When a H_i center in rhombohedral Mg3WO6 (space group R-3) is calculated with DD-RSH-CAM, the donor level (+/0) above Ev is 4.75 eV, the donor level (+/0) below Ec is 1.58 eV, the acceptor level (0/-) above Ev is 5.74 eV and the acceptor level (0/-) below Ec is 0.60 eV.

We ran r2SCAN+rVV10 with HSE06 band edges on a Zn_P center in orthorhombic Sr2ZnP2 (space group Cmc2_1) (at (0, 0.17, 0.72) on Wyckoff site 4a, growth optimized to form this defect) (remark: further charges may be stable) and found that its charge-state +3 formation energy (EF at the VB maximum) is 0.58 eV, its charge-state +2 formation energy (EF at the VB maximum) is 0.87 eV, its charge-state +1 formation energy (EF at the VB maximum) is 1.09 eV, its charge-state 0 formation energy (EF at the VB maximum) is 1.72 eV, its charge-state -1 formation energy (EF at the VB maximum) is 2.67 eV and its charge-state -2 formation energy (EF at the VB maximum) is 4.13 eV.